Computed values

- perovskite-phase SrTiO3 with Hf occupying 1 of the Ti sites in 4 formula units, biaxially strained (111) film, ε = -2%, space group P1: r²SCAN+rVV10 (remark: not checked against measurements; for one orientation of the dopants) effective coordination number (ECoN) of Hf 6, maximum deviation of hafnium from its ideal crystallographic position 0.01 Å, mean Ti–X distance (X = bonded atom) 1.942 Å, d_min of Ti bonds 1.878 Å, effective coordination number (ECoN) of Ti 5.9, maximum deviation of titanium from its ideal crystallographic position 0.08 Å
- In-Ga-Zn oxide (amorphous, 2:1:2 metal atomic ratio), Zn atom (bonded to 4 O; 3.32 Å from the defect) at an O vacancy holding one H (charge +1; as H on metal; the missing O was bonded to 2 In and 2 Zn; nearest metals Zn at 1.8 Å, Zn at 1.9 Å, In at 2.2 Å, In at 2.6 Å and Ga at 3.4 Å): HSE06 on r²SCAN geometries (remark: such values missed their lab check; a learned potential made the glass) C_Q(⁶⁷Zn) 10.9 MHz
- gaseous ZnCl(acac), name: (acetylacetonato)chlorozinc: binary-encounter-Bethe (BEB) theory on Hartree-Fock orbitals with an ωB97M-V threshold (remark: not checked against measurements) Maxwellian-averaged ionization rate coefficient at an electron temperature of 2 eV 3.5e-16 m³/s, Maxwellian-averaged ionization rate coefficient at an electron temperature of 3 eV 2.9e-15 m³/s, Maxwellian-averaged ionization rate coefficient at an electron temperature of 5 eV 2e-14 m³/s, Maxwellian-averaged ionization rate coefficient at an electron temperature of 10 eV 1.1e-13 m³/s
- Pt (space group Fm-3m), free-standing 0.63 nm diameter [100] nanowire, 8 atoms per repeat, in a competing spin state with moments of up to 0.1 μB that sum to 0.52 μB: DFT-PBEsol energy above the non-magnetic state per 8-atom cell -0.002 eV
- substitutional In on the Al site at the 180° domain wall lying in the (10-10) plane of wurtzite AlN, inversion boundary IDB* with zigzag structure, defect with q = 0, periodic wall area 93 Å² per defect: r²SCAN+rVV10 distance from In to its nearest bonded neighbor at the lowest-energy domain-wall site 2.09 Å, net Bader charge of In at its preferred position at the wall 1.56 e, minimum In bond length in the lower-energy domain 2.09 Å, Bader charge on In in the energetically favored domain 1.56 e
- TiAl3-type HfGa3: RPBE cell length a 3.9375 Å, cell length c 9.1746 Å; vs lab value: a = 3.88 Å (TiAl3 type (DO22))
- decomposition of adsorbed CH3NH to adsorbed CH3 and adsorbed NH on the Mo(111) surface: rev-vdW-DF2 C-N bond length in the transition state (breaking bond) 2.02 Å, absolute value of the transition-state imaginary frequency, frozen slab 504 cm^-1, net adsorbate charge at the transition state from Bader analysis -0.85 e, ZPE correction to E_a,fwd -0.16 eV
- gas-phase reaction CH3C(O)OH + Si(NH2)4 → NH3 + Si(NH2)3(OC(O)(CH3)), second reactant: a molecular model of an amino group; surface modeled: silicon nitride: transition-state theory with Eckart tunneling on CCSD(T)//ωB97X-D3(BJ) (remark: not checked against measurements; overstated, as the saddle lies below the reactants) base-10 logarithm of the limiting high-pressure rate constant k_∞ in cm³ molecule⁻¹ s⁻¹ at 100 °C -13.6, base-10 logarithm of the limiting high-pressure rate constant k_∞ in cm³ molecule⁻¹ s⁻¹ at 200 °C -13.9, base-10 logarithm of the limiting high-pressure rate constant k_∞ in cm³ molecule⁻¹ s⁻¹ at 300 °C -14.1, base-10 logarithm of the limiting high-pressure rate constant k_∞ in cm³ molecule⁻¹ s⁻¹ at 400 °C -14.2
- zinc-blende CdS, Ge incorporated on the Cd sublattice (GeCd): DFT-HSE06 (remark: a further charge may be stable) highest stable charge state 2 e, lowest charge state that is stable 0.00 e
- SrNiGe2 (space group Cmcm), r2SCAN structure, axes c < a < b: PBEsol + Boltzmann transport with a constant mean free path (remark: not checked against measurements) [ρ(B) − ρ(0)]/ρ(0) (orbital, B ⊥ J, mean of three axes, Bλ = 100 T nm) 2.0 %, [ρ(B) − ρ(0)]/ρ(0) (orbital, B ⊥ J, mean of three axes, Bλ = 1000 T nm) 56 %, orbital LMR at B × MFP = 100 T nm (mean of three axes) 0.96 %, orbital LMR at B × MFP = 1000 T nm (mean of three axes) 20 %
- bare W(110) slab, tricarbonyl(2,3-dimethylbutadiene)ruthenium adsorbed, in-plane cell area 1.13 nm²: r²SCAN+rVV10 adsorption energy of the intact molecule, negative when bound -5.74 eV
- an isolated pair of neutral V atoms, lowest electronic state found, the interaction energy over the bare nuclei's repulsion: scalar-relativistic r²SCAN (remark: not checked against measurements; r2SCAN's free V atom has a configuration that isn't the lowest in CCSD(T)) screening function Φ(R = 1.4 Å) 0.000289, screening function Φ(R = 1.5 Å) -0.000126, screening function Φ(R = 1.6 Å) -0.000298
- reaction Ti(N(CH3)2)2Cl* → Ti(N(CH3)2)Cl* + N(CH3)2* on Si-terminated C49-TiSi2(021) (axes a < c < b): r²SCAN+rVV10//rev-vdW-DF2 (remark: the same calculation in rev-vdW-DF2 missed its lab check) barrier height from the adsorbed reactant to the transition state 0.10 eV
- rutile TiO2 with 2 Ga for Ti and 1 Mo for Ti in 8 formula units, lowest arrangement found, stress-free, space group Imm2, the ideal rutile cell's axes a ≤ b: r²SCAN+rVV10 (remark: this method missed its lab check; the cell is polar, so this may be a frozen ferroelectric's response; undoped rutile TiO2 comes out much too soft) soft phonon frequency for polarization along a 81 cm^-1, soft-mode wavenumber along b 81 cm^-1, wavenumber of the soft transverse optical phonon polarised along c 131 cm^-1, soft-mode share of the a-axis lattice permittivity 0.44, relative weight of the soft mode in the phonon part of the permittivity (E ∥ b) 0.44, ratio of the soft-mode dielectric strength to the ionic permittivity along c 0.36
- amorphous In-Zn oxide (In:Zn = 2:1), O atom (neighbours In at 2.08 Å (which has 6 O), In at 2.10 Å (5 O), In at 2.23 Å (3 O); 2.43 Å from the defect) at an O vacancy holding one H (charge -1; as H on metal; the missing O was bonded to 3 In; nearest metals In at 1.5 Å, In at 2.1 Å, In at 2.4 Å, Zn at 2.4 Å and In at 3.6 Å): DFT-r2SCAN (remark: such values missed their lab check; a learned potential made the glass; it may ionize in a larger cell; metals trap two of the electrons, and in HSE06 such forms are almost never as stable as charge +1; includes a lasting rearrangement of the glass) C_Q (e²qQ/h) of ¹⁷O 5.22 MHz, EFG tensor asymmetry 0.29
- Ti2AlC (space group P63/mmc), Mo on Ti's site: DFT-r2SCAN q_Bader(Mo) 0.44 e, atomic magnetic moment of molybdenum 0.0 μ_B, Ω_rel -2.7 Å³, d_min(Mo-C) 2.11 Å
- SF6 adsorbed on Si0.5Ge0.5(100)-(2×1), with one Cl on each dimer atom, coverage 0.82 per nm², intact: r²SCAN+rVV10 (remark: one random arrangement of the alloy) deformation energy of the substrate 0.00 eV, adsorbate deformation energy 0.00 eV, adsorbate-surface interaction energy relative to the deformed fragments -0.20 eV, ΔE_c,nl on adsorption (nonlocal dispersion term) -0.17 eV
- the reaction Si(CH3)(N(C(CH3)(NCH(CH3)2))(CH(CH3)2))* → iPr-amd* + SiCH3* on Cu(111), iPr-amd: N,N'-diisopropylacetamidinate: r²SCAN+rVV10//rev-vdW-DF2 (remark: the same calculation in rev-vdW-DF2 missed its lab check) barrier height from the adsorbed reactant to the transition state 0.42 eV
- monolayer CdBr2 on monolayer InSe (parallel, AbbA BcA stacking), site order bottom to top, uppercase = anion, coherently strained layers: rev-vdW-DF2 (remark: not checked against measurements; sensitive to the choice of valence shells) vertical distance between the nearest atomic planes of adjacent layers 3.117 Å
- AbC CbA-stacked bilayer SnS2 with antiparallel layer orientation, 8 GPa pressure applied perpendicular to the layers, first letter is the lowest site, anion sites in capitals: DFT (LDA) (remark: not checked against measurements) relative energy (enthalpy) vs. AbC AcB stacking 531.99 meV per unit cell, vertical distance between the nearest atomic planes of adjacent layers 3.029 Å
- a-InGaZnO4 cooled at a rate of 270 × 10¹² K/s, Zn atom (bonded to 4 O at 1.96 to 2.07 Å), defect-free, melt-quenched sample 5: HSE06 on r²SCAN geometries (remark: such values missed their lab check; a learned potential made the glass; the sign means little, as η is near 1) C_Q(⁶⁷Zn) 14.9 MHz
- (112) slab of tetragonal MoSi2 with one Ti atom substituted at the Mo site 3.1 Å below its Si-terminated surface: rev-vdW-DF2 perpendicular height of titanium measured from the outermost atoms of the clean surface -2.99 Å, shift of Ti from its lattice site 0.08 Å, r(Ti–nearest Si) 2.61 Å, r(Ti–nearest Mo) 3.12 Å, partial charge on Ti from Bader analysis 1.08 e, largest atomic displacement in the host lattice 0.25 Å
- NiAl (space group Pm-3m), Mo on Al's site, rich limits set by the pure elements or spontaneous vacancies, ignoring other compounds: RPBE on r²SCAN geometries (remark: not checked against measurements) heat of solution of bulk molybdenum at the Ni-rich limit 0.92 eV, heat of solution of bulk molybdenum at the Al-rich limit 1.96 eV
- Si(100)-(2×1) with one OH and one H on each dimer, all OH on the same side of the dimer row, etch step (*Si)2(*SiH)Si(OH) + HBr(g) → (*Si)2(*SiH)SiBr + H2O(g) (HBr replacing OH), 1.18 nm² slab cell: rev-vdW-DF2//r²SCAN+rVV10 (remark: r2SCAN+rVV10 missed its lab check on barriers; a higher saddle may lie on the way; the saddle covers only a later part of the step) transition-state energy relative to the initial state of the path 0.43 eV, TS energy relative to separated reactants -0.07 eV, overall barrier including desorption (largest rise from any state to a later one) 0.43 eV